Computed values

- InBN2 in P-4m2, +1% uniaxial strain along [110]: PBE lattice constant a 2.955 Å, lattice constant c 4.687 Å, density 6.236 g/cm³, mean distance to the nearest neighbour 1.795 Å, shortest distance from B to its first shell of neighbours 1.682 Å, longest distance from B to its first shell of neighbours 1.682 Å